At the r2SCAN level, interstitial O near the interface of orthorhombic Hf0.5Zr0.5O2(100) on amorphous SiO2 (3.0 Å into the orthorhombic Hf0.5Zr0.5O2 from interface 2, bonded to 1 Hf + 2 Zr at charge +1, bonded to 1 Hf + 2 Zr at charge -2) (remark: one site in one model; the defect moves or rebonds away from this site; its depth differs with its charge; the same calculation in HSE06 missed its lab check) shows a (0/-2) charge transition level above the VBM of orthorhombic Hf$_{0.5}$Zr$_{0.5}$O$_{2}$ of 1.58 eV.